Simulation summary

Ta(CO)₂ adsorbed on the N termination of epsilon-TaN(101̄1) by rev-vdW-DF2 -> closest Ta(ads)–N(surf) contact 1.99 Å, nearest-neighbor distance from adsorbate Ta to surface Ta 2.77 Å, closest C(ads)–Ta(surf) contact 2.20 Å, closest O(ads)–Ta(surf) contact 2.05 Å, length of the longest Ta-C bond within the adsorbed species 2.14 Å, length of the longest C-O bond within the adsorbed species 1.35 Å